We ran r2SCAN meta-GGA on HfO₂:(La,Mo) in the polar Pca2₁ phase, on 6.25% and 3.12% of cation sites respectively (stress-free, Hf₂₉La₂MoO₆₄ SQS supercell, one configuration) and found that its mean static k value at fixed strain is 24.9, its εa at fixed strain (static, long axis) is 21.0, its ε22^S (static) is 27.8 and its clamped static relative permittivity along the polar axis c is 26.0. We ran DFT (PBEsol) on polar orthorhombic (Pca21) ZrO2 with Y on 6.25% of the cation sites and Nb on 6.25% of the cation sites ((001) film at -2% biaxial strain, one quasi-random Zr28Y2Nb2O64 cell) (remark: not checked against measurements) and found that its mean static k value at fixed strain is 25.5, its out-of-plane static relative permittivity of the film, strain-clamped is 27.5, its average high-frequency dielectric constant ε∞ is 5.57, its εa at fixed strain (static, long axis) is 21.9, its ε22^S (static) is 27.0 and its clamped static relative permittivity along the polar axis c is 27.5. We ran DFT (PBEsol) on monoclinic (P21/c) ZrO2 with Er on 18.8% of the cation sites and compensating vacancies on 4.69% of the O sites (stress-free, one quasi-random Zr26Er6O61 cell) and found that its mean static k value at fixed strain is 19.4, its smallest principal static relative permittivity, strain-clamped is 17.1, its middle principal static relative permittivity at fixed strain is 19.9 and its ε_max^S (static, largest principal value) is 21.2. We ran r2SCAN meta-GGA on bismuth-doped Hf₀.₅Zr₀.₅O₂, monoclinic P21/c polymorph, 18.8% cation-site substitution, 4.69% of O sites vacant as compensation (stress-free, Hf₁₃Zr₁₃Bi₆O₆₁ SQS supercell, one configuration) and found that its mean static k value at fixed strain is 21.7, its smallest principal static relative permittivity, strain-clamped is 18.8, its middle principal static relative permittivity at fixed strain is 21.7 and its ε_max^S (static, largest principal value) is 24.6. We ran DFT-LDA on monoclinic (P21/c) HfO2 with Ca on 6.25% of the cation sites and compensating vacancies on 3.12% of the O sites (clamped to the polar phase's (001) plane at +2% biaxial strain, in its own lowest orientation, one quasi-random Hf30Ca2O62 cell) (remark: not checked against measurements) and found that its mean static k value at fixed strain is 16.9, its clamped out-of-plane static permittivity, with the long and twofold axes both in the film plane is 18.9, its average high-frequency dielectric constant ε∞ is 4.83, its smallest principal static relative permittivity, strain-clamped is 14.6, its middle principal static relative permittivity at fixed strain is 17.2 and its ε_max^S (static, largest principal value) is 19.0. We ran DFT-LDA on t-HfO₂ (space group P42/nmc) co-doped with 6.25% Al and 3.12% Ce on cation sites plus 1.56% compensating V_O per O site (stress-free, Hf₂₉Al₂CeO₆₃ SQS supercell, one configuration) (remark: the same calculation in r2SCAN+rVV10 missed its lab check; the tetragonal cell is distorted, and is tetragonal only on average) and found that its mean static k value at fixed strain is 35.5, its smallest principal static relative permittivity, strain-clamped is 19.9, its middle principal static relative permittivity at fixed strain is 39.1 and its ε_max^S (static, largest principal value) is 47.5. When (Ca, Mo)-codoped t-ZrO₂ (P42/nmc) with dopants on 3.12% and 3.12% of cation sites, respectively (stress-free, Zr₃₀CaMoO₆₄ SQS supercell, one configuration) is calculated with DFT (PBEsol) (remark: the same calculation in r2SCAN+rVV10 missed its lab check), the mean static k value at fixed strain is 43.9, the smallest principal static relative permittivity, strain-clamped is 22.3, the middle principal static relative permittivity at fixed strain is 51.6 and the ε_max^S (static, largest principal value) is 57.9. When the tetragonal polymorph of ZrO₂ (P42/nmc) (on a (011) polar-phase template at -2% epitaxial strain, each phase in its own minimum-energy orientation) is calculated with r²SCAN+rVV10 (remark: this method missed its lab check; functionals disagree widely), the mean static k value at fixed strain is 56.8, the out-of-plane static permittivity at fixed strain, fourfold axis in plane is 113.2, the smallest principal static relative permittivity, strain-clamped is 18.4, the middle principal static relative permittivity at fixed strain is 38.8 and the ε_max^S (static, largest principal value) is 113.2. We ran DFT-LDA on polar orthorhombic (Pca21) HfO₂ with Al on 6.25% of the cation sites and compensating vacancies on 1.56% of the O sites, with the dopants filling adjacent cation planes in turn, normal to the polar phase's b axis (no external stress, supercell composition Hf₃₀Al₂O₆₃) and found that its mean static k value at fixed strain is 21.7, its εa at fixed strain (static, long axis) is 18.3, its ε22^S (static) is 23.6 and its clamped static relative permittivity along the polar axis c is 23.3. When SrTiO₃ (perovskite, 4 f.u.) with Y-for-Sr substitution (×2) and Sr vacancy (×1) (stress-free Pm cell, most stable ordering found, pseudocubic frame with a ≤ b ≤ c, single-domain state at 0 K, strain held fixed) is calculated with DFT (PBEsol) (remark: the same calculation in r2SCAN+rVV10 missed its lab check; the cell is polar, so this may be a frozen ferroelectric's response; omits the quantum motion that keeps real SrTiO3 non-polar), the mean zero-frequency dielectric permittivity ε(0) is 58.2, the static k-value in the a direction is 55.3, the b-axis static k value is 32.6 and the zero-frequency relative permittivity for E ∥ c is 86.7. We ran DFT-LDA on tetragonal (P42/nmc) ZrO2 with Ba on 3.12% of the cation sites and compensating vacancies on 1.56% of the O sites (clamped to the polar phase's (111) plane at +1% biaxial strain, in its own lowest orientation, one quasi-random Zr31BaO63 cell) (remark: the same calculation in r2SCAN+rVV10 missed its lab check; the tetragonal cell is distorted, and is tetragonal only on average) and found that its mean static k value at fixed strain is 31.3, its out-of-plane static permittivity at fixed strain, fourfold axis about 55° from the film normal is 29.7, its smallest principal static relative permittivity, strain-clamped is 23.9, its middle principal static relative permittivity at fixed strain is 32.9 and its ε_max^S (static, largest principal value) is 37.2. We ran DFT (PBEsol) on rutile TiO2 with 3 Sc for Ti and 1 interstitial Sc in 16 formula units (lowest arrangement found, stress-free, space group P1, the ideal rutile cell's axes a ≤ b, single domain at 0 K and fixed strain) (remark: the same calculation in r2SCAN+rVV10 missed its lab check; the rutile cell can't hold a distortion that may lower it; undoped rutile TiO2 comes out much too soft) and found that its mean zero-frequency dielectric permittivity ε(0) is 53.6, its static k-value in the a direction is 50.3, its b-axis static k value is 49.7 and its zero-frequency relative permittivity for E ∥ c is 60.8. We ran DFT-LDA on Nd-doped, O-deficient anatase TiO₂ (2 Nd_Ti + 1 V_O in 8 f.u.) (lowest in energy of the arrangements tried, relaxed to σij = 0, P1 space group, ideal anatase frame with a ≤ b, one domain, fixed-strain response at 0 K) (remark: the same calculation in r2SCAN+rVV10 missed its lab check; the anatase cell is probably only metastable; the anatase cell is partly reconstructed) and found that its mean zero-frequency dielectric permittivity ε(0) is 18.3, its static k-value in the a direction is 21.2, its b-axis static k value is 18.5 and its zero-frequency relative permittivity for E ∥ c is 15.1. When (Ca, Nb)-codoped t-ZrO₂ (P42/nmc) with dopants on 3.12% and 6.25% of cation sites, respectively (stress-free, Zr₂₉Nb₂CaO₆₄ SQS supercell, one configuration) is calculated with HSE06 hybrid DFT (remark: the same calculation in r2SCAN+rVV10 missed its lab check), the mean static k value at fixed strain is 48.9, the smallest principal static relative permittivity, strain-clamped is 20.1, the middle principal static relative permittivity at fixed strain is 59.0 and the ε_max^S (static, largest principal value) is 67.6. When tetragonal P42/nmc HfO₂ with Sc substituting 12.5% of the cation sites and charge-compensating vacancies on 3.12% of the O sites (-2% biaxial strain relative to the polar phase's (111) plane, lowest-energy orientation for this phase, one Hf₂₈Sc₄O₆₂ SQS cell) is calculated with r²SCAN+rVV10 (remark: this method missed its lab check; the tetragonal cell is distorted, and is tetragonal only on average), the mean static k value at fixed strain is 28.6, the out-of-plane static permittivity at fixed strain, fourfold axis about 55° from the film normal is 32.1, the smallest principal static relative permittivity, strain-clamped is 20.8, the middle principal static relative permittivity at fixed strain is 28.2 and the ε_max^S (static, largest principal value) is 36.9. When (Na, F) co-substituted perovskite SrTiO₃ (1 Na on Sr sites and 1 F on O sites per 8 formula units) (lowest-energy configuration found, relaxed at zero stress, space group Cm, pseudocubic axes a ≤ b ≤ c, single domain, clamped, 0 K) is calculated with r²SCAN+rVV10 with PBEsol's Born charges and ε∞ (remark: this method missed its lab check; functionals disagree over twofold along one direction; the cell is polar, so this may be a frozen ferroelectric's response; omits the quantum motion that keeps real SrTiO3 non-polar), the mean zero-frequency dielectric permittivity ε(0) is 148, the static k-value in the a direction is 136, the b-axis static k value is 136 and the zero-frequency relative permittivity for E ∥ c is 171. When tetragonal (P42/nmc) Hf0.5Zr0.5O2 with Si on 6.25% of the cation sites (clamped to the polar phase's (111) plane at +3% biaxial strain, in its own lowest orientation, one quasi-random Hf15Zr15Si2O64 cell) is calculated with DFT-LDA (remark: the same calculation in r2SCAN+rVV10 missed its lab check; the tetragonal cell is distorted, and is tetragonal only on average), the mean static k value at fixed strain is 27.8, the out-of-plane static permittivity at fixed strain, fourfold axis about 55° from the film normal is 22.2, the smallest principal static relative permittivity, strain-clamped is 20.5, the middle principal static relative permittivity at fixed strain is 26.5 and the ε_max^S (static, largest principal value) is 36.2. We ran DFT-LDA on m-ZrO₂ (space group P21/c) with substitutional Y at 6.25% and Ce at 3.12% of cation sites plus charge-compensating vacancies at 1.56% of O sites (stress-free, Zr₂₉Y₂CeO₆₃ SQS supercell, one configuration) and found that its mean static k value at fixed strain is 19.9, its smallest principal static relative permittivity, strain-clamped is 16.9, its middle principal static relative permittivity at fixed strain is 20.6 and its ε_max^S (static, largest principal value) is 22.2. When Ce-doped polar orthorhombic HfO₂ (Pca2₁) with Ce on 6.25% of cation sites ((111) film, in-plane biaxial strain +1%, a single quasi-random Hf₃₀Ce₂O₆₄ configuration) is calculated with r2SCAN meta-GGA (remark: not checked against measurements), the mean static k value at fixed strain is 24.0, the out-of-plane static relative permittivity of the film, strain-clamped is 23.2, the average high-frequency dielectric constant ε∞ is 4.85, the εa at fixed strain (static, long axis) is 20.8, the ε22^S (static) is 26.2 and the clamped static relative permittivity along the polar axis c is 24.9. When tetragonal (P42/nmc) Hf0.75Zr0.25O2 with La on 12.5% of the cation sites and compensating vacancies on 3.12% of the O sites (stress-free, one quasi-random Hf21Zr7La4O62 cell) is calculated with r²SCAN+rVV10 (remark: this method missed its lab check; the tetragonal cell is distorted, and is tetragonal only on average; nearer to cubic than to tetragonal), the mean static k value at fixed strain is 31.1, the smallest principal static relative permittivity, strain-clamped is 27.7, the middle principal static relative permittivity at fixed strain is 28.3 and the ε_max^S (static, largest principal value) is 37.3. We ran r²SCAN+rVV10 on tetragonal P42/nmc HfO₂ with Y substituting 6.25% of the cation sites and charge-compensating vacancies on 1.56% of the O sites (-1% biaxial strain relative to the polar phase's (001) plane, lowest-energy orientation for this phase, one Hf₃₀Y₂O₆₃ SQS cell) (remark: this method missed its lab check; functionals disagree widely) and found that its mean static k value at fixed strain is 57.7, its out-of-plane static permittivity at fixed strain, fourfold axis in plane is 78.0, its smallest principal static relative permittivity, strain-clamped is 19.3, its middle principal static relative permittivity at fixed strain is 50.7 and its ε_max^S (static, largest principal value) is 103.0. When polar o-ZrO₂ with 18.8% of the cations replaced by Y and 4.69% of the O sites left vacant as compensation (stress-free, Zr₂₆Y₆O₆₁ SQS supercell, one configuration) is calculated with DFT (PBEsol) (remark: the polar phase is strongly distorted; a more distorted form of the stress-free polar phase is lower), the mean static k value at fixed strain is 30.2, the average high-frequency dielectric constant ε∞ is 5.22, the εa at fixed strain (static, long axis) is 24.1, the ε22^S (static) is 28.3 and the clamped static relative permittivity along the polar axis c is 38.2. We ran r²SCAN+rVV10 with PBEsol's Born charges and ε∞ on Ti-site-substituted SrTiO₃ in the perovskite structure (1 Hf per 4 f.u.) ((001) thin film at an equibiaxial strain of 0%, P1 phase, pseudocubic coordinates with a ≤ b, single-domain response at fixed strain and 0 K) (remark: this method missed its lab check; for one orientation of the dopants; the cell is polar, so this may be a frozen ferroelectric's response; omits the quantum motion that keeps real SrTiO3 non-polar) and found that its mean zero-frequency dielectric permittivity ε(0) is 85.0, its static dielectric constant perpendicular to the film is 51.6, its static k-value in the a direction is 97.1, its b-axis static k value is 106 and its zero-frequency relative permittivity for E ∥ c is 51.6. We ran r2SCAN meta-GGA on O-deficient orthorhombic Pca2_1 Hf₀.₅Zr₀.₅O₂ with uncompensated vacancies on 1.56% of the O sites ((001) film, in-plane biaxial strain -2%, a single quasi-random Hf₁₆Zr₁₆O₆₃ configuration) (remark: not checked against measurements) and found that its mean static k value at fixed strain is 22.0, its out-of-plane static relative permittivity of the film, strain-clamped is 23.6, its average high-frequency dielectric constant ε∞ is 5.07, its εa at fixed strain (static, long axis) is 19.3, its ε22^S (static) is 23.1 and its clamped static relative permittivity along the polar axis c is 23.6. When the anatase polymorph of TiO₂ with 1 La and 1 Ta incorporated substitutionally at Ti sites for every 8 formula units (lowest in energy of the arrangements tried, relaxed to σij = 0, P1 space group, ideal anatase frame with a ≤ b, one domain, fixed-strain response at 0 K) is calculated with r²SCAN+rVV10 with PBEsol's Born charges and ε∞ (remark: this method missed its lab check; the cell is polar, so this may be a frozen ferroelectric's response), the mean zero-frequency dielectric permittivity ε(0) is 41.7, the static k-value in the a direction is 44.3, the b-axis static k value is 54.2 and the zero-frequency relative permittivity for E ∥ c is 26.7. When gadolinium-doped ZrO₂, monoclinic P21/c polymorph, 6.25% cation-site substitution, 1.56% of O sites vacant as compensation (+1% biaxial strain relative to the polar phase's (001) plane, lowest-energy orientation for this phase, one Zr₃₀Gd₂O₆₃ SQS cell) is calculated with DFT-LDA (remark: not checked against measurements), the mean static k value at fixed strain is 19.6, the out-of-plane static permittivity at fixed strain, long axis along the film normal and twofold axis in plane is 16.4, the average high-frequency dielectric constant ε∞ is 5.22, the smallest principal static relative permittivity, strain-clamped is 16.2, the middle principal static relative permittivity at fixed strain is 20.7 and the ε_max^S (static, largest principal value) is 21.9. We ran DFT (PBEsol) on RP-phase Sr₃Zr₂O₇ ((001) film at -2% biaxial strain, space group Cmc21, the ideal Ruddlesden-Popper cell's axes a ≤ b, single domain at 0 K and fixed strain) (remark: not checked against measurements) and found that its mean zero-frequency dielectric permittivity ε(0) is 27.9, its static dielectric constant perpendicular to the film is 20.4, its static k-value in the a direction is 31.6, its b-axis static k value is 31.6 and its zero-frequency relative permittivity for E ∥ c is 20.4. We ran r²SCAN+rVV10 on tetragonal P42/nmc Hf₀.₅Zr₀.₅O₂ with Al substituting 12.5% of the cation sites and charge-compensating vacancies on 3.12% of the O sites (-2% biaxial strain relative to the polar phase's (001) plane, lowest-energy orientation for this phase, one Hf₁₄Zr₁₄Al₄O₆₂ SQS cell) (remark: this method missed its lab check; the tetragonal cell is distorted, and is tetragonal only on average) and found that its mean static k value at fixed strain is 26.1, its static dielectric constant ε33 along the film normal (fixed strain, 4-fold axis along the normal) is 21.3, its smallest principal static relative permittivity, strain-clamped is 20.5, its middle principal static relative permittivity at fixed strain is 26.2 and its ε_max^S (static, largest principal value) is 31.6. When tetragonal P42/nmc Hf₀.₅Zr₀.₅O₂ with Gd substituting 6.25% of the cation sites and charge-compensating vacancies on 1.56% of the O sites (+2% biaxial strain relative to the polar phase's (111) plane, lowest-energy orientation for this phase, one Hf₁₅Zr₁₅Gd₂O₆₃ SQS cell) is calculated with DFT-LDA (remark: the same calculation in r2SCAN+rVV10 missed its lab check; the tetragonal cell is distorted, and is tetragonal only on average), the mean static k value at fixed strain is 33.8, the out-of-plane static permittivity at fixed strain, fourfold axis about 55° from the film normal is 29.2, the smallest principal static relative permittivity, strain-clamped is 21.1, the middle principal static relative permittivity at fixed strain is 37.2 and the ε_max^S (static, largest principal value) is 42.9. When the perovskite compound SrZrO₃ (pseudomorphic (001) layer, in-plane strain εxx = εyy = -3%, P21/m, pseudocubic axes b ≥ a, one domain, constant-strain conditions at 0 K) is calculated with DFT-LDA (remark: not checked against measurements), the mean zero-frequency dielectric permittivity ε(0) is 34.1, the static dielectric constant perpendicular to the film is 48.9, the static k-value in the a direction is 24.8, the b-axis static k value is 28.5 and the zero-frequency relative permittivity for E ∥ c is 49.0. We ran DFT (PBEsol) on (Ta, N) co-substituted perovskite SrHfO₃ (1 Ta on Hf sites and 1 N on O sites per 8 formula units) (stress-free P1 cell, most stable ordering found, pseudocubic frame with a ≤ b ≤ c, single-domain state at 0 K, strain held fixed) (remark: the same calculation in r2SCAN+rVV10 missed its lab check; the cell is polar, so this may be a frozen ferroelectric's response) and found that its mean zero-frequency dielectric permittivity ε(0) is 33.6, its static k-value in the a direction is 34.8, its b-axis static k value is 32.9 and its zero-frequency relative permittivity for E ∥ c is 33.1. When polar orthorhombic (Pca21) ZrO2 with Sn on 3.12% of the cation sites (stress-free, one quasi-random Zr31SnO64 cell) is calculated with DFT-LDA, the mean static k value at fixed strain is 24.4, the εa at fixed strain (static, long axis) is 21.1, the ε22^S (static) is 26.5 and the clamped static relative permittivity along the polar axis c is 25.7.